First-principles data

formula	space group	system	functional	remark	substitution energy [eV]
Ti2PdAl8	#123	Hf-on-Ti substitution, sublattice concentration 1/8	r2SCAN-L	doubtful: it includes the strain energy of another functional's geometry	0.1
Pb3O4	#55	Br-on-O substitution (3-fold site), sublattice concentration 1/16	SevenNet-l3i5 (machine-learned potential)	-	1.3
Ba4Ta2O9	#176	Ge-on-Ta substitution, sublattice concentration 1/4	r2SCAN+D3(BJ)	doubtful: it includes the strain energy of another functional's geometry	7.2
Bi2Si3O9	#176	Ir-on-Bi substitution, sublattice concentration 1/4	GGA-PBEsol	-	4.7
MgZr2N3	#62	Sn-on-Mg substitution, sublattice concentration 1/8	TM	doubtful: it includes the strain energy of another functional's geometry	3.7
CaMgSc4O8	R3m	Bi substituting for Ca, 1 in 4	optB88-vdW	doubtful: it includes the strain energy of another functional's geometry	7.2
orthorhombic ZnSiN2	-	Sn-on-Si substitution, sublattice concentration 1/8	HSE	-	4.3
AgBO2	#12	Zn-on-B substitution, sublattice concentration 1/8	MACE-MPA-0+D3(BJ) (machine-learned potential)	-	4.2
Pd2Ag7	#162	In-on-Ag substitution (next to 10 Ag and 2 Pd), sublattice concentration 1/21	SG4	-	-0.4
V5RuGe2	P-4m2	Fe substituting for Ru, 1 in 4	GGA-PBEsol	-	0.5
Rb5NaO2Te	#123	As-on-Te substitution, sublattice concentration 1/4	MS0	doubtful: it includes the strain energy of another functional's geometry	2.8
Cd3HgZnS5	#1	Ga-on-Cd substitution (site 1 of 3), sublattice concentration 1/9	HSE	doubtful: it includes the strain energy of another functional's geometry	0.9